Computed values

At the r2SCAN meta-GGA level, the (1 1 0) surface plane of cubic Zn₃N₂ (Zn₂N termination above Zn₂N₂, from the bulk band edges) shows a CBM depth below vacuum of 4.03 eV. At the r2SCAN+rVV10 level, the (1 0 0) surface plane of RbCaBr₃ [No. 62] (2 Br termination above Rb, from the bulk band edges) shows a valence band maximum below the vacuum level of 7.66 eV. According to r2SCAN meta-GGA, a neutral missing W atom in D019 WCo₃ [No. 194] (μ_W at the W-rich limit) has an energy of formation with atoms fixed at their unrelaxed positions of 3.44 eV and a change in total magnetic moment of 3.6 μB. According to r2SCAN meta-GGA, the (1 0 0) surface plane of ordered Hf₀.₅Zr₀.₅Au₂ [No. 123] (half a layer of HfAu₂ termination above ZrAu₂) has a work function of 4.29 eV. At the HSE06 hybrid DFT level, interstitial Ar diffusion in Al₂O₃ [No. 12] (θ-phase, neutral charge state) shows a migration energy barrier along the [0 1 0] direction of 0.36 eV. At the HSE06 hybrid DFT level, a random alloy of Sr0.5Ca1.5SiO4 [P21/c] shows a calculated band gap including spin-orbit coupling of 6.49 eV and a calculated band gap bowing parameter of 0.47 eV. According to r2SCAN meta-GGA, the (001) surface of CsCN3O6 [P21/c] (ending in O (out of NO) over N (out of NO), O, NO, O, CsC, O, N, 2 O, N, O, CsC, O, NO, O, NO, NO and O) has a perpendicular relaxation of the outermost oxygen atoms away from the slab's central plane of -0.13 Å. According to HSE06 hybrid DFT, the (10-10) surface of wurtzite BeTe [P63mc] (ending in BeTe over BeTe, from the bulk band edges) has a CBM depth below vacuum of 2.65 eV.